First-principles data

compound & system & method & remark & result \\
\hline
gaseous TiCl(NH2)2⁺ & singlet, cation of: diamidochlorotitanium & ωB97X-D3(BJ) & - & r(Ti-Cl) 2.141 Å; distance between the central Ti atom and a coordinating N atom 1.814 Å; angle Cl-Ti-N 119 °; ∠N–Ti–N 115 ° \\
gaseous TiCl2(NH2)2 & - & PBE0-D3(BJ) & - & Ti-Cl bond length (central atom to ligand) 2.210 Å; Ti-N bond length (central atom to ligand) 1.857 Å; IAO net atomic charge on the central titanium atom 1.32 e; net Bader charge on the Ti center 2.13 e \\
gaseous TiCl2(OMe)2 & name: dichlorodimethoxotitanium & ωB97X-D3(BJ) & - & distance between the central Ti atom and a coordinating Cl atom 2.212 Å; shortest Ti–O bond length (central atom to ligand) 1.738 Å; maximum Ti–O distance (central atom to ligand) 1.751 Å; ∠Cl–Ti–Cl 111 °; smallest angle subtended at titanium by its chlorine and oxygen neighbours 108 °; widest angle at titanium between Ti–Cl and Ti–O bonds 111 ° \\
gaseous TiCl3(NSi2H6) & NSi2H6: disilylamido & PBE0-D3(BJ) & - & Ti-Cl bond length (central atom to ligand) 2.190 Å; Ti-N bond length (central atom to ligand) 1.837 Å; IAO net atomic charge on the central titanium atom 1.23 e; net Bader charge on the Ti center 2.09 e \\
gaseous TiCl4(NMe3) & - & PBE0-D3(BJ) & - & Ti-Cl bond length (central atom to ligand) 2.207 Å; Ti-N bond length (central atom to ligand) 2.405 Å; IAO net atomic charge on the central titanium atom 1.21 e; net Bader charge on the Ti center 2.10 e \\
transition state for the protolysis reaction TiCl4 + (CH3)2NNH2 → Ti(CH3N(CH3)NH)Cl3 + HCl in the gas phase & reaction path with spin multiplicity 1 & ωB97X-D3(BJ) & - & d(Ti–Cl) of the breaking bond 3.13 Å; MBO of the breaking Ti–Cl bond 0.24; d(H–N) of the breaking bond 1.30 Å; MBO of the breaking H–N bond 0.36; forming Ti–N bond length 2.00 Å; BO_Mayer(Ti–N) of the forming bond 1.17 \\
the reactant complex of the gas-phase ligand exchange Ti(CH3)Cl3 + BH3 → TiH(CH3)Cl2 + BH2Cl & singlet & ωB97X-D3(BJ) & - & d(Ti–Cl) for the bond broken by the reaction 2.16 Å; Mayer bond index of the Ti-Cl bond that the reaction cleaves 1.27; d(B–H) for the bond broken by the reaction 1.27 Å; Mayer bond index of the B-H bond that the reaction cleaves 0.63; Ti-H bond distance (bond that forms during the reaction) 1.89 Å; Ti-H MBO (bond formed on reaction) 0.33 \\
TiF4 + SiCl4 → TiClF3 + SiCl3F (gas-phase ligand exchange) & - & ωB97X-D3(BJ) & - & interatomic distance R(Ti-Cl) of the newly created bond in the first product 2.17 Å; Ti–Cl Mayer bond order in the first product (new bond) 1.12; charge on Ti in the first product from Hirshfeld population analysis 0.74 e; interatomic distance R(Si-F) of the newly created bond in the second product 1.58 Å; MBO of the newly formed Si–F bond in product 2 1.18; Hirshfeld atomic charge of Si in the second reaction product 0.42 e \\
gaseous TiCl(OMe)2⁺ & singlet, cation of: chlorodimethoxotitanium & ωB97X-D3(BJ) & - & r(Ti-Cl) 2.150 Å; distance between the central Ti atom and a coordinating O atom 1.702 Å; angle Cl-Ti-O 114 °; ∠O–Ti–O 114 ° \\
gas-phase reaction between TiCl4 and SiH2 yielding the insertion product Ti(SiH2Cl)Cl3 & - & ωB97X-D3(BJ) & - & reacting Ti-Cl bond length in reactant 1 2.16 Å; Mayer bond order of the reacting Ti-Cl bond in the first reactant 1.20; Hirshfeld charge q_Ti in reactant 1 0.42 e \\
TiI4 + SiH2Cl2 → TiClI3 + SiH2ClI (gas-phase ligand exchange) & - & ωB97X-D3(BJ) & - & interatomic distance R(Ti-Cl) of the newly created bond in the first product 2.15 Å; Ti–Cl Mayer bond order in the first product (new bond) 1.23; charge on Ti in the first product from Hirshfeld population analysis 0.23 e; interatomic distance R(Si-I) of the newly created bond in the second product 2.41 Å; MBO of the newly formed Si–I bond in product 2 1.18; Hirshfeld atomic charge of Si in the second reaction product 0.30 e \\
gaseous TiCl4(PMe3) & - & PBE0-D3(BJ) & - & Ti-Cl bond length (central atom to ligand) 2.217 Å; Ti-P bond length (central atom to ligand) 2.609 Å; IAO net atomic charge on the central titanium atom 1.14 e; net Bader charge on the Ti center 2.06 e \\
gaseous TiCl3(NHMe)⁺ & doublet, cation of: trichloro(methylamido)titanium & ωB97X-D3(BJ) & the ion is at best metastable & distance between the central Ti atom and a coordinating Cl atom 2.121 Å; r(Ti-N) 2.062 Å; min ∠Cl-Ti-Cl 114 °; maximum bond angle θ(Cl-Ti-Cl) 115 °; smallest angle subtended at titanium by its chlorine and nitrogen neighbours 103 °; widest angle at titanium between Ti–Cl and Ti–N bonds 106 ° \\
gaseous TiCl2(NH2)⁻ & triplet, anion of: amidodichlorotitanium & ωB97X-D3(BJ) & - & distance between the central Ti atom and a coordinating Cl atom 2.366 Å; r(Ti-N) 1.987 Å; ∠Cl–Ti–Cl 126 °; angle Cl-Ti-N 117 ° \\
gaseous TiCl(NH3)⁻ & triplet, anion of: amminechlorotitanium & ωB97X-D3(BJ) & - & r(Ti-Cl) 2.367 Å; r(Ti-N) 2.224 Å; angle Cl-Ti-N 180 ° \\
TiCl4 + CH3OH → Ti(CH3O)Cl3 + HCl TS (protolysis, gas phase) & reaction path with spin multiplicity 1 & ωB97X-D3(BJ) & - & d(Ti–Cl) of the breaking bond 2.67 Å; MBO of the breaking Ti–Cl bond 0.49; d(H–O) of the breaking bond 1.28 Å; MBO of the breaking H–O bond 0.31; forming Ti–O bond length 1.88 Å; BO_Mayer(Ti–O) of the forming bond 0.74 \\
the gas-phase insertion TiCpCl3 + SiCl2 → Ti(SiCl3)CpCl2 & - & ωB97X-D3(BJ) & - & Ti–Cl distance in the product (broken bond) 3.82 Å; Mayer bond order of the broken Ti-Cl bond in the product 0.04; r_Ti–Si (new bond, product geometry) 2.50 Å; Mayer bond order of the new Ti-Si bond in the product 0.87; r_Si–Cl (new bond, product geometry) 2.06 Å; Mayer bond order of the new Si-Cl bond in the product 1.16 \\
reaction Ti(CH3)Cl3(g) + SiH4(g) → Ti(SiH3)(CH3)Cl2(g) + HCl(g) & - & ωB97X-D3(BJ) & - & reacting Ti-Cl bond length in reactant 1 2.17 Å; Mayer bond order of the reacting Ti-Cl bond in the first reactant 1.15; Hirshfeld charge q_Ti in reactant 1 0.45 e; reacting H-Si bond distance in reactant 2 1.48 Å; H–Si Mayer bond order in the second reactant (reacting bond) 0.96 \\
reactant complex of the gas-phase protolysis TiCpCl3 + HCOOH → Ti(HCOO)CpCl2 + HCl & 2S+1 = 1 & ωB97X-D3(BJ) & - & d(Ti–Cl) for the bond broken by the reaction 2.24 Å; Mayer bond index of the Ti-Cl bond that the reaction cleaves 1.01; d(H–O) for the bond broken by the reaction 0.98 Å; Mayer bond index of the H-O bond that the reaction cleaves 0.91; Ti-O bond distance (bond that forms during the reaction) 3.84 Å; Ti-O MBO (bond formed on reaction) 0.02 \\
gaseous TiCl3(StBu)⁺ & doublet, cation of: (tert-butanethiolato)trichlorotitanium & ωB97X-D3(BJ) & the ion is at best metastable & distance between the central Ti atom and a coordinating Cl atom 2.125 Å; r(Ti-S) 2.425 Å; min ∠Cl-Ti-Cl 113 °; maximum bond angle θ(Cl-Ti-Cl) 116 °; smallest angle subtended at titanium by its chlorine and sulfur neighbours 100 °; widest angle at titanium between Ti–Cl and Ti–S bonds 108 ° \\
transition state of the gas-phase ligand exchange TiCpCl3 + Al(CH3)3 → Ti(CH3)CpCl2 + Al(CH3)2Cl & step 1 of 2 on the singlet surface & ωB97X-D3(BJ) & - & d(Ti–Cl) for the bond broken by the reaction 2.36 Å; Mayer bond index of the Ti-Cl bond that the reaction cleaves 0.78; d(Al–C) for the bond broken by the reaction 2.00 Å; Mayer bond index of the Al-C bond that the reaction cleaves 0.87; Ti-C bond distance (bond that forms during the reaction) 2.95 Å; Ti-C MBO (bond formed on reaction) 0.22 \\
gaseous TiCl3(NHtBu)⁺ & doublet, cation of: (tert-butylamido)trichlorotitanium & ωB97X-D3(BJ) & the ion is at best metastable & distance between the central Ti atom and a coordinating Cl atom 2.123 Å; r(Ti-N) 2.046 Å; min ∠Cl-Ti-Cl 112 °; maximum bond angle θ(Cl-Ti-Cl) 114 °; smallest angle subtended at titanium by its chlorine and nitrogen neighbours 103 °; widest angle at titanium between Ti–Cl and Ti–N bonds 108 ° \\